Simulation summary

At the r2SCAN level, (111)-oriented silicon with 66.7% H and 33.3% Br surface coverage at −3% strain shows an electron affinity of 4.56 eV.